DFT results

| compound | symmetry | system | theory | isotropic ¹⁴N hfcc [MHz] | axial part b of the ¹⁴N hyperfine interaction (A∥ = a_iso + 2b) [MHz] | spin density integrated over the atom's Voronoi cell [electrons] | net s-electron spin within the atom's projector augmented-wave sphere [electrons] | PAW-sphere p spin population of the atom [electrons] |
|---|---|---|---|---|---|---|---|---|
| β-Si3N4 | #176 | Si interstitial, charge +3, spin 1/2, about Cs symmetry, nucleus: N with 3 Si at 1.76 to 1.80 Å, 2.29 Å from the atom with the most spin | hybrid DFT (HSE06) | 20.0 | 6.70 | 0.125 | 0.008 | 0.084 |